Relaxed structures from a DFT study of antisite disorder in CoAl (Pm-3m); long-range order parameter 0.51, where 1 is ordered and 0 random, begun with parallel moments

They can include metastable forms, forms that only their symmetry keeps from distorting, and reference structures, such as a clean host or a free molecule. Many lattices were held, and may come from another functional. Learned potentials proposed many of the starting structures, and made any amorphous part.

A periodic cell (106 Al and 106 Co atoms, net moment 61 μB), relaxed in PBEsol with the lattice free:
212
Lattice="-0.0334 -12.0184 5.7259 2.8013 -6.0053 -11.4626 13.8225 3.0201 2.8117" pbc="T T T"
Al 4.163 -7.302 -9.919
Al 9.68 -4.467 -9.911
Co 2.83 -5.745 -8.592
Co 8.247 -5.787 -8.531
Co 11.165 -5.757 -8.519
Co 5.676 -5.715 -8.481
Co 5.336 -8.948 -8.43
Co 2.721 -8.652 -8.389
Al 3.92 -10.695 -7.321
Al 6.666 -10.41 -7.243
Co 6.943 -7.643 -7.237
Al 4.204 -7.059 -7.225
Al 9.746 -4.363 -7.219
Al 15.304 -4.212 -7.155
Al 12.481 -7.133 -7.117
Co 4.317 -4.337 -7.121
Al 12.467 -4.219 -7.14
Co 9.77 -7.412 -6.993
Co 6.86 -4.197 -7.028
Co 2.724 -12.252 -5.953
Co 5.584 -12.165 -5.959
Al 8.23 -12.147 -5.985
Al 8.053 -5.987 -6.049
Co 2.761 -15.176 -5.948
Co 5.473 -15.168 -5.904
Co 13.791 -9.074 -5.908
Al 11.326 -8.985 -5.904
Al 2.551 -8.933 -5.931
Co 10.84 -12.17 -5.807
Al 8.368 -8.845 -5.809
Co 2.812 -17.935 -5.696
Al 5.518 -8.641 -5.697
Co 5.596 -5.924 -5.66
Co 11.196 -5.707 -5.653
Co 13.834 -2.802 -5.729
Co 2.886 -5.663 -5.626
Co 10.988 -2.899 -5.617
Al 14.046 -5.715 -5.492
Co 2.84 -3.095 -5.515
Al 8.327 -2.943 -5.525
Co 5.351 -3.155 -5.425
Al 6.809 -13.764 -4.559
Al 4.066 -13.685 -4.625
Al 12.57 -10.924 -4.626
Al 4.059 -10.738 -4.552
Al 15.255 -10.671 -4.575
Co 12.511 -13.587 -4.496
Al 6.81 -10.622 -4.415
Co 15.137 -7.612 -4.425
Al 4.181 -16.472 -4.307
Al 6.894 -16.388 -4.268
Al 9.702 -13.672 -4.342
Al 9.674 -10.726 -4.349
Al 9.792 -7.171 -4.34
Al 12.452 -1.413 -4.303
Al 15.314 -1.331 -4.324
Al 12.69 -7.337 -4.195
Al 4.083 -7.103 -4.174
Al 12.436 -4.214 -4.159
Al 15.296 -3.947 -4.245
Al 6.789 -4.508 -4.103
Al 1.433 -4.408 -4.091
Al 9.794 -4.428 -4.037
Co 4.163 -4.469 -3.927
Al 6.936 -7.27 -3.834
Co 2.722 -9.052 -3.384
Co 5.41 -9.003 -3.287
Co 8.454 -9.014 -3.25
Co 2.707 -12.169 -3.075
Co 11.089 -12.173 -3.091
Co 13.88 -12.188 -3.092
Co 13.707 -9.324 -3.056
Co 8.298 -2.861 -3.079
Co 11.16 -14.997 -3.002
Al 11.22 -9.129 -3.006
Co 2.868 -2.75 -2.952
Co 2.804 -14.994 -2.913
Co 5.461 -14.869 -2.943
Co 8.212 -14.864 -2.876
Co 13.798 -14.901 -2.91
Al 5.376 -12.291 -2.903
Co 13.942 -5.63 -2.872
Co 5.462 -2.741 -2.885
Al 8.145 -12.312 -2.801
Co 11.122 -5.886 -2.806
Co 11.058 -2.793 -2.793
Co 13.86 -2.785 -2.829
Co 2.776 -5.883 -2.594
Co 5.505 -5.883 -2.591
Co 8.353 -5.785 -2.642
Al 1.353 -10.485 -1.792
Al 3.989 -10.43 -1.819
Al 6.862 -10.279 -1.799
Al 15.094 -7.7 -1.822
Al 15.242 -10.717 -1.7
Al 12.47 -10.939 -1.632
Al 9.797 -10.715 -1.569
Al 4.141 -7.683 -1.605
Al 1.462 -7.644 -1.599
Al 9.675 -7.549 -1.644
Al 9.904 -13.585 -1.491
Co 12.465 -13.505 -1.513
Al 15.176 -13.443 -1.508
Al 12.505 -7.345 -1.526
Al 7.062 -4.105 -1.508
Al 12.362 -4.294 -1.372
Co 4.096 -4.189 -1.353
Al 15.18 -4.147 -1.397
Al 9.567 -1.625 -1.358
Al 1.529 -4.197 -1.329
Co 4.108 -1.65 -1.279
Co 1.469 -1.503 -1.302
Al 12.563 -1.527 -1.34
Al 4.035 -13.693 -1.24
Al 6.671 -13.735 -1.173
Co 6.942 -7.735 -1.212
Co 9.736 -4.213 -1.246
Co 6.904 -1.646 -1.237
Co 8.209 -11.987 -0.394
Co 5.464 -11.751 -0.412
Co 2.741 -11.844 -0.309
Al 13.735 -9.304 -0.153
Co 11.098 -9.099 -0.248
Co 10.999 -6.081 -0.177
Al 5.412 -5.865 -0.238
Co 13.849 -5.877 -0.204
Co 11.058 -12.076 -0.075
Al 8.418 -9.244 -0.066
Al 8.427 -5.93 -0.128
Co 13.823 -11.985 -0.009
Co 2.697 -6.035 -0.035
Al 5.507 -0.175 0.019
Al 11.141 0.128 -0.045
Co 13.841 0.168 0.038
Al 5.481 -9.252 0.074
Co 2.868 0.003 0.091
Co 8.214 0.096 0.074
Al 2.582 -9.252 0.163
Al 5.506 -2.958 0.189
Co 2.685 -2.764 0.235
Co 13.843 -2.875 0.273
Co 8.35 -2.815 0.268
Co 11.07 -2.746 0.268
Co 1.506 -13.464 1.337
Co 6.729 -13.453 1.285
Co 4.144 -13.395 1.293
Al 9.94 -7.565 1.332
Al 6.801 -7.466 1.263
Al 12.483 -7.442 1.26
Al 12.352 -4.665 1.299
Co 9.549 -10.636 1.421
Al 3.893 -7.518 1.446
Co 9.721 -4.529 1.396
Al 3.813 -4.4 1.434
Co 9.874 1.545 1.376
Al 9.602 -13.146 1.482
Al 6.943 -11.055 1.455
Al 1.319 -11.009 1.466
Al 4.15 -10.986 1.523
Al 12.202 -10.664 1.454
Al 15.277 -10.658 1.487
Al 1.27 -4.341 1.535
Co 1.36 -7.668 1.554
Al 7.266 -4.369 1.596
Al 12.54 -1.315 1.596
Al 9.669 -1.236 1.586
Al 12.517 1.599 1.598
Al 4.04 -1.469 1.826
Al 6.954 -1.418 1.917
Co 13.871 -9.01 2.438
Co 5.556 -9.17 2.589
Al 8.362 -9.03 2.636
Co 8.343 -6.31 2.613
Co 2.688 -9.354 2.659
Co 13.936 -6.061 2.698
Al 5.419 -5.872 2.749
Co 11.047 -6.1 2.807
Co 2.635 -5.983 2.794
Co 13.874 -12.07 2.877
Co 11.056 -9.093 2.877
Co 5.521 -3.297 2.853
Al 13.941 -3.236 2.939
Co 2.789 -12.264 3.03
Al 10.894 -3.24 3.029
Co 8.518 -2.828 3.039
Co 11.124 0.21 3.039
Co 13.826 0.175 2.988
Co 5.467 -12.292 3.074
Co 8.105 -12.283 3.088
Co 11.12 -12.093 3.078
Al 9.577 -10.716 4.024
Co 1.324 -7.688 3.997
Al 12.559 -7.584 3.999
Al 12.748 -10.429 4.064
Al 3.911 -7.806 4.056
Al 6.901 -7.655 4.103
Al 7.179 -4.575 4.12
Al 4.099 -10.559 4.21
Al 6.798 -10.622 4.19
Co 12.453 -4.704 4.218
Al 1.355 -10.685 4.253
Co 9.562 -7.569 4.255
Co 9.627 -4.914 4.255
Al 12.473 -1.354 4.47
Co 11.205 -6.295 5.478
Co 13.862 -6.262 5.531
Co 13.725 -3.154 5.527
Co 5.557 -9.052 5.571
Al 11.062 -8.98 5.585
Al 8.405 -9.148 5.732
Co 13.766 -9.151 5.79
Co 12.385 -7.619 7.044

A periodic cell (106 Al and 106 Co atoms, net moment 62.7 μB), relaxed in PBEsol with the lattice free:
212
Lattice="-2.8911 5.8645 -11.138 2.9499 -11.7457 -5.5932 -14.4779 -2.8829 0.0307" pbc="T T T"
Co -9.775 -7.578 -15.413
Co -4.265 -4.339 -15.354
Al -1.388 -4.345 -15.436
Al -13.239 -7.354 -15.151
Al -7.332 -7.301 -15.169
Al -6.798 -4.411 -15.201
Al -4.066 -7.296 -15.114
Al -11.071 -6.146 -14.087
Al -8.755 -3.158 -13.951
Al -11.81 -2.457 -14.009
Co -11.623 -8.64 -13.883
Co -5.647 -5.961 -13.914
Co -14.527 -5.704 -13.932
Co -2.745 -5.743 -13.925
Co -5.671 -2.854 -13.876
Co -2.818 -2.931 -13.947
Al -8.74 -9.05 -13.784
Co 0.053 -5.949 -13.76
Co -8.617 -5.587 -13.754
Al -1.324 -4.346 -12.671
Al -4.295 -4.437 -12.647
Al -4.231 -1.439 -12.615
Co -15.858 -1.347 -12.551
Al -1.372 -1.249 -12.636
Al -4.16 1.356 -12.605
Al -12.869 -10.36 -12.52
Co -10.291 -10.259 -12.491
Al -7.157 -7.195 -12.521
Al -13.065 -7.1 -12.494
Al -13.152 -4.291 -12.484
Al -10.438 -4.297 -12.517
Al -7.228 -1.544 -12.52
Co -13.278 -1.317 -12.467
Al -10.046 -1.347 -12.514
Co -1.455 -7.384 -12.439
Al -4.001 -7.21 -12.446
Al -6.967 -4.363 -12.356
Al -10.017 1.194 -12.394
Co -7.214 1.531 -12.353
Al -10.24 -7.686 -12.139
Co -8.801 -3.04 -11.283
Co -8.374 -8.883 -11.195
Co -11.718 -2.761 -11.24
Co -11.315 2.731 -11.19
Al -5.714 2.89 -11.177
Co -3.003 2.976 -11.171
Co -2.941 -8.974 -11.144
Co 0.025 -8.836 -11.125
Al 0.031 -5.999 -11.105
Co -11.599 -5.838 -11.106
Al -8.781 -5.776 -11.09
Co -14.574 -5.659 -11.128
Co -2.672 -5.611 -11.123
Al -2.77 -2.955 -11.147
Co -5.544 -2.88 -11.114
Co -14.503 -2.776 -11.086
Co -11.619 -0.03 -11.066
Al -5.845 0.003 -11.134
Co -2.842 0.046 -11.146
Al -8.653 2.972 -11.052
Co -2.872 5.816 -11.082
Co -12.022 -8.711 -11.021
Al -5.655 -8.607 -11.015
Co -5.63 -5.871 -11.047
Co -8.518 -0.193 -11.019
Co -14.555 0.016 -10.991
Al -14.36 2.967 -10.855
Al -10.233 -9.93 -10.003
Al -7.065 -10.424 -9.912
Co -7.307 -7.181 -9.851
Al -4.188 -10.482 -9.752
Al -1.601 -7.472 -9.805
Co -4.111 -7.223 -9.825
Al -10.402 -4.251 -9.823
Al -10.202 -1.444 -9.787
Co -10.122 -7.416 -9.696
Co -13.22 -7.121 -9.7
Co -7.314 -4.38 -9.661
Al -4.256 -4.442 -9.657
Al -13.053 -4.254 -9.71
Al -7.203 -1.768 -9.727
Al -4.218 -1.411 -9.671
Al -1.421 -1.294 -9.703
Co -13.065 1.419 -9.659
Al -1.507 1.507 -9.736
Al -12.922 -10.508 -9.612
Al -1.228 -4.305 -9.593
Al -13.027 -1.42 -9.647
Al -10.058 1.222 -9.583
Al -16.005 1.421 -9.591
Al -7.297 1.364 -9.571
Al -4.194 1.465 -9.617
Al -4.28 4.458 -9.567
Co -5.66 -8.934 -8.556
Al -8.833 -11.642 -8.474
Co -8.546 -8.92 -8.472
Co -11.881 -8.594 -8.481
Co 0.058 -6.085 -8.467
Co -5.691 -5.812 -8.502
Co -11.327 -11.809 -8.393
Co -5.699 -11.806 -8.426
Co -2.872 -8.965 -8.445
Co 0.006 -8.91 -8.421
Al -8.802 -5.901 -8.393
Co -11.648 -5.828 -8.382
Co -2.707 -5.756 -8.361
Co -5.557 -2.913 -8.394
Co -5.732 -0.054 -8.399
Co -8.673 2.989 -8.352
Co -14.462 -5.497 -8.312
Co -2.821 -2.889 -8.346
Co -14.524 -2.797 -8.277
Co -8.574 -0.274 -8.311
Co -14.464 -0.044 -8.293
Co -2.877 0.035 -8.287
Co -5.757 2.842 -8.337
Al -8.877 -2.994 -8.192
Co -11.471 -2.881 -8.244
Co -11.712 0.086 -8.214
Co -2.923 2.927 -8.213
Al -7.041 -7.383 -7.426
Al -4.22 -7.38 -7.389
Co -13.345 -7.181 -7.291
Al -7.091 -10.262 -7.177
Al -10.351 -9.975 -7.197
Al -4.262 -10.314 -7.054
Co 1.555 -10.176 -7.089
Co 1.538 -7.554 -7.06
Al -1.313 -7.476 -7.104
Co -10.216 -7.387 -7.085
Al -6.98 -4.271 -7.086
Al -10.221 -13.39 -7.025
Al -1.36 -10.186 -6.996
Al -1.312 -4.249 -7.011
Al -7.231 1.349 -6.967
Co -4.291 -4.473 -6.929
Co -13.047 -4.131 -6.946
Co -13.04 -1.524 -6.918
Al -7.032 -1.52 -6.926
Al -4.272 -1.505 -6.92
Al -1.469 -1.404 -6.93
Al -10.258 -1.215 -6.882
Co -9.942 1.475 -6.928
Al -4.362 1.457 -6.915
Al -1.449 1.477 -6.873
Al -10.338 -4.642 -6.631
Al -11.901 -8.496 -5.896
Co -8.332 -5.917 -5.908
Co -12.046 -5.999 -5.799
Al -2.835 -5.923 -5.784
Co -11.248 -11.735 -5.667
Co 0.054 -8.842 -5.664
Al -8.59 -8.421 -5.687
Co 0.008 -5.903 -5.7
Co -8.648 -2.973 -5.68
Al -2.564 -11.842 -5.574
Co -3.026 -8.645 -5.624
Al -5.746 -5.902 -5.634
Co -2.841 -2.93 -5.576
Co -11.477 -2.801 -5.6
Co -8.566 -0.138 -5.616
Co -5.708 -0.061 -5.555
Co -2.903 0.06 -5.559
Al -8.718 -11.655 -5.549
Co 0.029 -11.599 -5.549
Al -5.727 -8.759 -5.501
Co -14.534 -2.907 -5.539
Co -0.022 -2.823 -5.545
Co -14.426 -0.056 -5.515
Co -11.729 0.095 -5.519
Co -5.658 -2.952 -5.445
Al -6.067 -11.424 -5.035
Al -10.26 -6.734 -4.509
Al 1.456 -7.388 -4.325
Al -7.36 -4.53 -4.251
Al -12.832 -4.269 -4.309
Al -13.068 -1.592 -4.267
Al -1.345 -7.447 -4.215
Al -1.387 -4.407 -4.219
Co -10.128 -4.347 -4.215
Al -4.119 -4.35 -4.153
Al -10.095 -1.475 -4.23
Al -7.184 -1.483 -4.219
Al -1.552 -1.34 -4.219
Al -4.342 1.407 -4.174
Al -10.223 -10.19 -4.146
Co -7.684 -9.956 -4.141
Al -13.144 -7.264 -4.1
Co -6.947 -7.324 -4.083
Al -4.215 -1.406 -4.134
Co -1.412 1.462 -4.074
Al -4.227 -7.28 -3.989
Co -11.519 -8.619 -2.929
Co 0.032 -5.921 -2.884
Co -11.661 -5.769 -2.812
Co -5.638 -5.668 -2.798
Co -14.454 -3.016 -2.819
Al 0.009 -2.746 -2.755
Co -8.738 -5.857 -2.749
Co -2.827 -5.839 -2.728
Al -8.772 -3.118 -2.698
Al -5.628 -2.966 -2.663
Co -11.451 -2.921 -2.656
Co -2.726 -2.939 -2.717
Co -2.923 0.089 -2.736
Co -5.749 -0.116 -2.639
Al -10.198 -4.612 -1.259
Al -12.959 -4.346 -1.262
Co -4.208 -1.57 -1.266
Al -10.046 -1.412 -1.301
Al -7.384 -1.325 -1.307
Al -1.52 -1.18 -1.34

A periodic cell (106 Al and 106 Co atoms, net moment 55.8 μB), relaxed in PBEsol with the lattice free:
212
Lattice="-0.0425 -5.5564 11.7205 -8.7791 8.3215 5.8853 -11.6079 -8.2786 -2.8596" pbc="T T T"
Co -11.588 -8.202 -2.774
Co -10.029 -6.746 -1.354
Al -12.925 -6.807 -1.16
Co -5.941 -2.712 0.02
Co -11.39 -8.25 0.052
Co -14.707 -5.695 0.121
Co -11.456 -5.405 0.138
Co -8.779 -2.669 0.141
Co -8.699 -5.4 0.187
Al -4.34 -3.921 1.245
Co -4.189 -1.224 1.216
Co -13.073 -4.175 1.387
Co -10.348 -1.375 1.439
Al -12.913 -6.961 1.514
Al -7.209 -1.397 1.491
Al -10.139 -6.666 1.629
Co -7.279 -6.683 1.572
Al -15.855 -4.062 1.573
Al -1.317 -1.412 1.577
Co -7.282 -4.073 1.67
Al -10.092 -3.998 1.691
Al -13.176 -1.365 1.739
Al -11.181 -8.895 2.319
Co -5.577 -5.323 2.744
Co -5.545 -2.644 2.741
Al -5.701 2.897 2.687
Co -14.345 -5.582 2.788
Co -5.708 0.097 2.796
Co -8.791 -8.269 2.891
Co -2.978 -2.775 2.933
Co -11.661 -5.398 3.001
Co -17.473 -2.825 2.984
Co -14.533 -2.743 2.994
Co -11.7 -2.718 2.994
Al -8.978 -0.154 2.982
Co -8.794 -5.388 3.128
Co -8.753 -2.612 3.086
Al -3.16 -0.183 3.053
Co -17.519 0.064 3.084
Co -14.706 0.066 3.075
Co -11.67 0.061 3.144
Co -8.934 2.672 3.2
Al -7.061 -6.731 4.041
Co -15.686 -4.428 4.187
Co -7.053 -4.015 4.187
Al -7.304 4.249 4.202
Al -10.306 -6.937 4.341
Al -6.901 -1.478 4.282
Al -16.001 -1.401 4.335
Al -7.156 1.363 4.283
Al -13.034 -9.672 4.397
Al -13.01 -6.947 4.357
Al -13.143 -4.097 4.38
Co -1.668 -1.39 4.421
Al -10.122 -9.676 4.535
Al -4.498 -4.083 4.544
Al -10.314 -4.038 4.52
Al -18.966 -1.493 4.471
Al -13.232 -1.362 4.526
Co -16.214 1.554 4.482
Al -13.217 4.249 4.52
Al -10.231 4.281 4.465
Al -10.435 -1.468 4.646
Co -4.44 -1.466 4.571
Al -4.499 1.339 4.601
Al -13.354 1.375 4.58
Al -10.35 1.276 4.768
Al -17.248 -3.281 5.515
Al -8.479 -5.408 5.649
Co -8.465 -2.684 5.675
Co -11.589 -11.071 5.845
Co -8.624 -8.075 5.8
Co -2.913 0.006 5.833
Co -8.723 5.467 5.825
Co -11.553 5.707 5.812
Co -11.654 -8.286 5.881
Co -14.468 -8.222 5.909
Co -11.779 -5.465 5.88
Co -14.726 -2.878 5.906
Co -14.881 0.04 5.904
Co -14.721 2.899 5.945
Al -14.715 -5.519 5.999
Co -5.915 -5.521 6.005
Co -11.855 -2.795 6.017
Co -2.96 -2.763 5.959
Al -8.489 -0.163 6.013
Co -11.865 -0.043 6.035
Co -6.005 0.012 6.013
Al -17.509 0.186 5.994
Co -11.791 2.78 5.953
Al -8.685 2.77 6.006
Co -5.88 -2.716 6.109
Al -6.068 3.038 6.293
Co -18.465 -1.807 6.938
Co -9.914 -4.148 7.064
Co -10.057 -1.409 7.116
Al -10.092 -9.583 7.22
Al -10.289 -6.857 7.197
Al -13.041 -9.7 7.283
Al -13.359 -1.413 7.33
Al -4.254 -1.309 7.255
Al -13.412 1.297 7.278
Co -10.115 1.302 7.273
Al -4.352 1.328 7.27
Al -10.246 4.314 7.326
Al -7.387 -9.603 7.407
Al -12.994 -6.941 7.392
Al -4.34 -4.182 7.38
Al -1.466 -4.201 7.364
Al -13.2 -4.117 7.397
Al -16.116 -1.458 7.417
Al -7.212 -6.908 7.469
Al -7.457 -3.961 7.465
Al -16.102 -7.016 7.597
Al -4.407 -6.831 7.573
Al -16.145 -4.192 7.716
Co -7.425 -1.414 7.658
Co -7.683 4.103 7.661
Al -7.158 1.158 7.808
Al -11.336 -2.747 8.447
Co -11.773 -0.04 8.626
Al -11.758 2.671 8.582
Co -8.832 -11.017 8.746
Co -11.595 -5.369 8.694
Co -11.563 -8.385 8.819
Co -14.368 -8.3 8.795
Co -8.853 -8.123 8.766
Co -14.502 -5.535 8.794
Co -2.901 -2.806 8.803
Al -5.809 -2.607 8.795
Co -14.645 -0.079 8.807
Co -5.934 -8.293 8.943
Al -9.078 -5.479 8.902
Co -5.897 -5.416 8.868
Co -14.724 -2.765 8.88
Al -9.135 -0.178 8.943
Co -5.543 -0.124 8.877
Co -5.681 2.671 8.912
Al -11.535 -10.916 9.046
Co -17.544 -5.625 9.007
Co -2.884 -5.483 8.965
Co -17.579 -2.78 8.977
Al -8.923 2.575 8.998
Co -8.936 5.586 9.049
Co -8.939 -2.693 9.173
Al -13.039 -6.915 10.098
Al -13.095 -4.06 10.091
Co -13.132 1.506 10.093
Al -19.091 -4.126 10.186
Co -1.237 -4.091 10.222
Co -13.168 -1.458 10.165
Al -16.192 -1.329 10.216
Al -7.45 -9.656 10.312
Al -15.806 -6.906 10.295
Al -7.383 -6.906 10.337
Al -4.502 -6.901 10.333
Al -4.391 -4.129 10.284
Co -7.281 1.307 10.265
Al -7.293 4.066 10.305
Co -10.016 -9.593 10.363
Co -10.339 -6.89 10.421
Co -16.024 -4.225 10.369
Al -7.278 -4.144 10.354
Al -4.167 -1.392 10.369
Al -7.155 -1.089 10.375
Al -10.412 4.258 10.448
Co -13.125 -9.761 10.451
Al -10.395 -4.104 10.476
Al -10.832 -1.399 10.544
Al -10.711 1.274 10.511
Co -9.087 -0.095 11.547
Al -14.386 0.147 11.516
Al -17.59 -5.596 11.57
Al -2.624 -5.506 11.577
Al -14.585 -2.795 11.648
Al -8.757 -2.54 11.649
Co -8.963 2.665 11.579
Al -11.638 -8.397 11.703
Co -14.396 -5.473 11.749
Co -5.97 -5.512 11.736
Co -2.73 -2.903 11.686
Co -8.805 5.523 11.703
Co -14.441 -8.229 11.828
Co -8.799 -5.51 11.804
Co -17.444 -2.825 11.756
Co -5.767 -2.707 11.761
Al -11.818 -5.572 11.879
Co -11.843 2.773 11.877
Co -5.674 -0.147 11.952
Co -11.951 -2.893 12.07
Co -11.985 -0.003 12.053
Al -7.512 1.1 12.894
Al -4.345 -4.245 12.972
Al -4.023 -1.358 13.121
Al -10.228 -4.141 13.212
Al -7.379 -4.122 13.169
Co -7.422 -1.469 13.198
Al -16.031 -6.934 13.286
Al -16.133 -4.157 13.349
Al -19.003 -4.129 13.273
Al -10.29 -1.294 13.314
Al -10.321 1.398 13.255
Al -13.345 -4.199 13.503
Al -13.273 -1.328 13.472
Co -8.775 -0.006 14.624
Co -5.779 0.008 14.574
Co -8.638 2.737 14.573
Al -11.671 -2.868 14.835
Co -14.777 -2.716 14.797
Co -11.755 0.04 14.798
Al -10.036 1.384 16.004
Al -7.338 1.344 16.212
